First-principles data

r2SCAN predicts that TaLa₃O₇ (P1̄) has an electron mass (along c) of 0.80 m_e, an electron mass (normal to the ac plane) of 2.4 m_e and an electron mass (along a) of 20 m_e.
r²SCAN+rVV10 gives CdTlIBr₂ (P2₁/m) an electron mass (at 16° from the normal to the ab plane) of 0.35 m_e, an electron mass (along b) of 0.69 m_e and an electron mass (at 16° from a) of 0.78 m_e.
r²SCAN+rVV10 gives CdHg₂MgTe₄ (I4̄2m) an electron mass (in the ab plane) of 0.077 m_e and an electron mass (along c) of 0.088 m_e.
r2SCAN predicts that HgLi₂O₂ (I4/mmm) has an electron mass (in the ab plane) of 0.34 m_e and an electron mass (along c) of 1.3 m_e.